{"formula": "InGeTe", "sg": "R-3m", "xc": "Boltzmann equation in r2SCAN+rVV10", "remark": "without scattering by electrons", "maximum-to-minimum directional phonon thermal conductivity ratio at 300 K from vdW-corrected r²SCAN": 7.87, "lattice thermal conductivity along the least conductive direction at 300 K (dispersion-corrected r2SCAN) [W/(m K)]": 1.70}
{"formula": "Ga4GeBi2Te", "sg": "I-42m", "xc": "Boltzmann equation in r2SCAN+rVV10", "remark": "without scattering by electrons; metallic, and in good metals electrons carry most of the heat; the lattice part leaves out scattering by electrons, so may be too high", "maximum-to-minimum directional phonon thermal conductivity ratio at 300 K from vdW-corrected r²SCAN": 1.18, "lattice thermal conductivity along the least conductive direction at 300 K (dispersion-corrected r2SCAN) [W/(m K)]": 6.93, "r2SCAN BTE lattice thermal conductivity at 300 K, averaged over x, y and z [W/(m K)]": 7.78}
{"formula": "AgIn3As2Te2", "sg": "P-4m2", "xc": "Boltzmann equation in r2SCAN+rVV10", "remark": "without scattering by electrons", "maximum-to-minimum directional phonon thermal conductivity ratio at 300 K from vdW-corrected r²SCAN": 2.01, "lattice thermal conductivity along the least conductive direction at 300 K (dispersion-corrected r2SCAN) [W/(m K)]": 1.30, "r2SCAN BTE lattice thermal conductivity at 300 K, averaged over x, y and z [W/(m K)]": 2.17}
{"formula": "Cu3AsTe4", "sg": "I-42m", "xc": "Boltzmann equation in r2SCAN+rVV10", "remark": "without scattering by electrons; metallic, and in good metals electrons carry most of the heat; the lattice part leaves out scattering by electrons, so may be too high", "maximum-to-minimum directional phonon thermal conductivity ratio at 300 K from vdW-corrected r²SCAN": 1.27, "lattice thermal conductivity along the least conductive direction at 300 K (dispersion-corrected r2SCAN) [W/(m K)]": 5.51, "r2SCAN BTE lattice thermal conductivity at 300 K, averaged over x, y and z [W/(m K)]": 6.50, "measured": "Cu3AsTe4 (phase not stated): thermal conductivity = 5.9 W/(m K) (300 K)"}